formula, case, functional, remark, result
2D heterostructure In2Se3-tet/MgPSe3, -, r2SCAN+rVV10 with HSE06 band edges, this method failed a lab check: barrier for holes, hole barrier from the lower sheet into the upper -1.101 eV
4H-SiC(0001)–Mo interface, -, r²SCAN, -, interface energy 1.85 J/m²
titanium containing dissolved boron at 800 kelvin, -, r²SCAN, -, free energy of segregation to grain boundaries -0.167 eV; segregation energy at the deepest site -0.754 eV; volume added per dissolved atom 9.996 Å³
Ag(001)/ZrSi2(111) interface, -, r2SCAN+rVV10, -, work of separation 1.86 J/m²; work of adhesion (at most twice the metal's surface energy) 1.86 J/m²; contact angle 64 degrees; spacing 1.74 Å
AlGaSb2(001)–NiSi interface, -, r2SCAN with HSE06 band edges, this method failed a lab check: a barrier's change between two contacts on one III–V crystal; this method failed a lab check: a barrier's change between two nitrides or other such compounds on Si or Ge, electron barrier 0.48 eV; hole barrier 0.37 eV
SiC(110) [F-43m] grown on SrN2O6(110), -, r2SCAN+rVV10 with HSE06 band edges, -, valence offset (film less substrate) 3.81 eV; conduction offset (film less substrate) 0.26 eV
Hf_Ga at the Au(001)/β-Ga2O3(100) interface, 2.83×10¹⁴ atoms/cm², r²SCAN, a lone dopant may differ; an idealized interface; this method failed its lab check on Si and Ge, segregation energy (from the interior of β-Ga2O3) -1.26 eV
GaN(000-1)–Sn4As3 interface, -, r²SCAN, -, interface energy 1.71 J/m²
hexagonal GaN(11-20) grown on CdP2(100), -, r2SCAN+rVV10 with HSE06 band edges, -, valence offset (film less substrate) -1.03 eV; conduction offset (film less substrate) 0.05 eV
La2Pd2O5(100) covered by Mo(110), -, r2SCAN+rVV10 with HSE06 band edges, this method failed a lab check: a barrier's change between two metals on one substrate, electron barrier 1.39 eV; hole barrier 1.47 eV
SrNb2O6(010) grown on PbTe(110), -, r2SCAN+rVV10 with HSE06 band edges, -, valence offset (film less substrate) -3.44 eV
MoRh3 on O-terminated diamond(001), -, r²SCAN, -, interface energy -0.27 J/m²
Cu(111)/CaF2(111) interface, -, r2SCAN+rVV10, -, spacing 2.44 Å
cobalt containing dissolved titanium at 650 kelvin, -, r²SCAN, -, free energy of segregation to grain boundaries -0.477 eV; segregation energy at the deepest site -0.900 eV; volume added per dissolved atom 4.325 Å³
Pnma NiSi(001) on P-3m1 CaMg2Sb2(10-11), -, r2SCAN+rVV10 with HSE06 band edges, this method failed a lab check: a barrier's change between two metals on one substrate, electron barrier 0.55 eV; hole barrier 0.62 eV
"InGaAs2(100) [zincblende (110)] grown on AlGaAs2(112) [zincblende (110)], coincidence cell 4", -, r2SCAN+rVV10 with HSE06 band edges, not checked against measurements, valence offset (film less substrate) 0.42 eV; conduction offset (film less substrate) -0.77 eV
2D heterostructure MoxW1−xTe2 (x = 0.25)/WTeS, -, HSE06 with r2SCAN's spin-orbit shift, -, calculated lower sheet's gap 1.649 eV; calculated upper sheet's gap 1.223 eV
RbLaO2(10-14) covered by YB2(11-20), -, r2SCAN+rVV10 with HSE06 band edges, this method failed a lab check: a barrier's change between two metals on one substrate, electron barrier 1.06 eV; hole barrier 3.68 eV
a-Ca0.6Ta0.4O1.6/GaN, -, r2SCAN with hybrid band edges, a learned potential made the glass, hole barrier 1.491 eV
interfacial Zn occupying the Ga site in the TiN(111)/GaN(10-10) junction, 3.03×10¹⁴ atoms/cm², r²SCAN, the reference site may not be converged; a lone dopant may differ; an idealized interface; this method failed its lab check on Si and Ge, segregation energy (from the interior of GaN) -1.55 eV
a-Sn0.8Zr0.2O2/1L MoSe2, -, r2SCAN with hybrid band edges, a learned potential made the glass; this method failed its lab check, electron barrier -1.094 eV; hole barrier 2.785 eV
"ZnGeAs2(100) grown on InGaP2(001) [zincblende (100)], coincidence cell 3", -, r2SCAN+rVV10 with dielectric-dependent hybrid r2SCAN band edges, not checked against measurements, valence offset (film less substrate) 0.51 eV; conduction offset (film less substrate) -0.41 eV
Mg4Nb2O9(0001) deposited on Ag2BaS2(0001), -, r2SCAN+rVV10, -, work of separation 1.02 J/m²; shortest distance across 2.40 Å; interface dipole -0.82 eV
Si(111)–Nb2Se interface, -, r²SCAN, -, interface energy 0.47 J/m²
V2AlC(0001) deposited on CsAuCl3(112), -, r2SCAN+rVV10, -, shortest distance across 2.34 Å; interface dipole -0.70 eV
PtO2(010) deposited on HfSiO4(101), -, r2SCAN+rVV10, -, work of separation 1.57 J/m²; shortest distance across 2.09 Å; interface dipole 2.85 eV
6H-SiC(0001)–Sn interface, -, r2SCAN with HSE06 band edges, this method failed its lab check, electron barrier 0.88 eV; hole barrier 2.03 eV
a-Si0.9Mg0.1O1.9/4H-SiC, -, r²SCAN, a learned potential made the glass, insulator density 2.335 g/cm³; insulator's optical permittivity 2.215
I4/mcm Mo5Si3(110) on P42/mnm TiO2(100), -, r2SCAN+rVV10 with HSE06 band edges, this method failed a lab check: a barrier's change between two metals on one substrate, electron barrier 0.46 eV; hole barrier 2.91 eV
Im-3 IrAs3(110) on P21/c As2S3(010), -, r2SCAN+rVV10, -, work of separation 0.95 J/m²; shortest distance across 2.35 Å; interface dipole -0.24 eV
WTe2(001) deposited on GaP(110), -, r2SCAN+rVV10, -, shortest distance across 3.54 Å; interface dipole -0.12 eV
V3Pd–a-HfO2 interface, -, r²SCAN, a learned potential made the glass, work function of the parted electrode 3.922 eV; unrelaxed work of separation 2.745 J/m²